arsenic–rhodium neutral-atom pair in isolation, lowest electronic state found, relative to the separate atoms by scalar-relativistic LDA (remark: not checked against measurements) → energy relative to the separated atoms at R = 0.3 Å 9213.0 eV, energy relative to the separated atoms at R = 0.35 Å 6141.1 eV, energy relative to the separated atoms at R = 0.4 Å 4286.8 eV, energy relative to the separated atoms at R = 0.45 Å 3099.0 eV, energy relative to the separated atoms at R = 0.5 Å 2210.1 eV, energy relative to the separated atoms at R = 0.6 Å 1173.3 eV
helium–aluminum neutral-atom pair in isolation, lowest electronic state found, relative to the separate atoms by scalar-relativistic PBE0 (remark: not checked against measurements) → energy relative to the separated atoms at R = 2 Å 0.419 eV, energy relative to the separated atoms at R = 2.2 Å 0.237 eV, energy relative to the separated atoms at R = 2.4 Å 0.128 eV, energy relative to the separated atoms at R = 2.6 Å 0.065 eV, energy relative to the separated atoms at R = 2.8 Å 0.029 eV
niobium–rhenium neutral-atom pair in isolation, lowest electronic state found, relative to the separate atoms by scalar-relativistic ωB97M-V (remark: not checked against measurements; lacks spin-orbit coupling, which matters here) → energy relative to the separated atoms at R = 1.1 Å 129.6 eV, energy relative to the separated atoms at R = 1.2 Å 76.15 eV, energy relative to the separated atoms at R = 1.3 Å 43.36 eV, energy relative to the separated atoms at R = 1.4 Å 23.24 eV, energy relative to the separated atoms at R = 1.5 Å 11.09 eV, energy relative to the separated atoms at R = 1.6 Å 4.009 eV
an isolated pair of neutral Mg and W atoms, lowest electronic state found, relative to the separate atoms by scalar-relativistic r2SCAN (remark: not checked against measurements; lacks spin-orbit coupling, which matters here) → energy relative to the separated atoms at R = 0.9 Å 164.9 eV, energy relative to the separated atoms at R = 1 Å 108.6 eV, energy relative to the separated atoms at R = 1.1 Å 72.04 eV, energy relative to the separated atoms at R = 1.2 Å 47.53 eV, energy relative to the separated atoms at R = 1.3 Å 31.63 eV, energy relative to the separated atoms at R = 1.4 Å 21.55 eV
an isolated pair of neutral Cs and Tl atoms, lowest electronic state found, relative to the separate atoms by scalar-relativistic CCSD(T) (remark: not checked against measurements; lacks spin-orbit coupling, which matters here) → energy relative to the separated atoms at R = 1.2 Å 166.1 eV, energy relative to the separated atoms at R = 1.3 Å 112.1 eV, energy relative to the separated atoms at R = 1.4 Å 77.10 eV, energy relative to the separated atoms at R = 1.5 Å 53.81 eV, energy relative to the separated atoms at R = 1.6 Å 37.99 eV, energy relative to the separated atoms at R = 1.8 Å 19.42 eV
an isolated pair of neutral P and Zr atoms, lowest electronic state found, relative to the separate atoms by scalar-relativistic Hartree-Fock (remark: not checked against measurements) → energy relative to the separated atoms at R = 1.1 Å 76.96 eV, energy relative to the separated atoms at R = 1.2 Å 50.36 eV, energy relative to the separated atoms at R = 1.3 Å 33.26 eV, energy relative to the separated atoms at R = 1.4 Å 21.67 eV, energy relative to the separated atoms at R = 1.5 Å 14.07 eV, energy relative to the separated atoms at R = 1.6 Å 8.789 eV
lithium–aluminum neutral-atom pair in isolation, lowest electronic state found, relative to the separate atoms by scalar-relativistic CCSD(T) (remark: not checked against measurements) → energy relative to the separated atoms at R = 1.2 Å 8.532 eV, energy relative to the separated atoms at R = 1.3 Å 6.346 eV, energy relative to the separated atoms at R = 1.4 Å 4.685 eV, energy relative to the separated atoms at R = 1.5 Å 3.396 eV, energy relative to the separated atoms at R = 1.6 Å 2.395 eV, energy relative to the separated atoms at R = 1.8 Å 1.057 eV
ruthenium–silver neutral-atom pair in isolation, lowest electronic state found, relative to the separate atoms by scalar-relativistic Hartree-Fock (remark: not checked against measurements) → energy relative to the separated atoms at R = 2.4 Å 0.285 eV
technetium–iodine neutral-atom pair in isolation, lowest electronic state found, relative to the separate atoms by scalar-relativistic r2SCAN (remark: not checked against measurements) → energy relative to the separated atoms at R = 0.8 Å 642.9 eV, energy relative to the separated atoms at R = 0.9 Å 408.4 eV, energy relative to the separated atoms at R = 1 Å 267.1 eV
sodium–silver neutral-atom pair in isolation, lowest electronic state found, relative to the separate atoms by scalar-relativistic r2SCAN (remark: not checked against measurements) → energy relative to the separated atoms at R = 1.1 Å 57.77 eV, energy relative to the separated atoms at R = 1.2 Å 36.67 eV, energy relative to the separated atoms at R = 1.3 Å 23.21 eV, energy relative to the separated atoms at R = 1.4 Å 14.65 eV, energy relative to the separated atoms at R = 1.5 Å 9.173 eV, energy relative to the separated atoms at R = 1.6 Å 5.613 eV
palladium–lead neutral-atom pair in isolation, lowest electronic state found, relative to the separate atoms by scalar-relativistic PBE0 (remark: not checked against measurements; lacks spin-orbit coupling, which matters here) → energy relative to the separated atoms at R = 1.2 Å 134.1 eV, energy relative to the separated atoms at R = 1.3 Å 87.11 eV, energy relative to the separated atoms at R = 1.4 Å 56.15 eV, energy relative to the separated atoms at R = 1.5 Å 35.63 eV, energy relative to the separated atoms at R = 1.6 Å 22.11 eV, energy relative to the separated atoms at R = 1.8 Å 7.155 eV
an isolated pair of neutral V and Ge atoms, lowest electronic state found, relative to the separate atoms by scalar-relativistic MP2 (remark: not checked against measurements) → energy relative to the separated atoms at R = 0.25 Å 7940.5 eV, energy relative to the separated atoms at R = 0.3 Å 5153.4 eV, energy relative to the separated atoms at R = 0.35 Å 3540.4 eV, energy relative to the separated atoms at R = 0.4 Å 2509.6 eV, energy relative to the separated atoms at R = 0.45 Å 1739.7 eV, energy relative to the separated atoms at R = 0.5 Å 1231.9 eV